Calculated properties

Calculations on (CH3)3CNH2(ads) on CH2CHCHCH2-precovered Mo(110) with a CH2CHCHCH2 areal density of 1.8 × 10^14 cm⁻² (A = 1.12 nm²) with optB88-vdW//rev-vdW-DF2 (remark: the same calculation in rev-vdW-DF2 missed its lab check on clean surfaces; the layer has a lower arrangement that the search missed) yield an adsorption energy (negative if bound) of -1.25 eV and a change in adsorption energy from the clean surface (positive if weaker) of 0.15 eV. Calculations on N on O's site next to Nb on Zr's site in monoclinic ZrO2 (P21/c) (charge 0, on the O site with 4 Zr at 2.15 to 2.27 Å, atom: N with 1 Nb at 1.95 Å and 3 Zr at 2.20 to 2.32 Å, part of the defect) with HSE06 ΔSCF on r2SCAN geometries (remark: such values missed their lab check) yield a core-level N 1s binding-energy shift (relative to N on O's site at charge -1) of 0.69 eV. With HSE06 on r2SCAN geometries, we obtain for an O atom (bonded to 2 In and 2 Zn; 3.65 Å from the defect) at an O vacancy with one H 3.4 Å away (charge -1; as H on metal; the missing O was bonded to 4 Zn; the metals nearest to the vacant site are In at 1.8 Å, Zn at 1.9 Å, Zn at 1.9 Å, Zn at 2.7 Å and Zn at 3.1 Å) in a-InZnO (In:Zn = 1:3) (remark: such values missed their lab check; a learned potential made the glass; it may ionize in a larger cell; metals trap two of the electrons, and in HSE06 such forms are almost never as stable as charge +1; the sign means little, as η is near 1) a quadrupole coupling C_Q of ¹⁷O of -1.81 MHz. With ωB97M-V/SMD//B3LYP-D4 with 12 explicit outer waters and a learned potential's vibrations, we obtain for the aqueous conversion of [Zn(C10H13N2O8)]⁻ (octahedral, singlet, ligand bound by 2 amine N and 4 carboxyl O, protonated at carboxyl O) to [Zn(C10H13N2O8)(H2O)]⁻ (octahedral, singlet, ligand bound by 2 amine N and 3 carboxyl O, protonated at carboxyl O) (balanced by liquid water; ligand, in any protonation state: ethylenediaminetetraacetate) (remark: not checked against measurements; unsure by about 10 kJ/mol) a standard Gibbs energy change at 25 °C of 25.0 kJ/mol.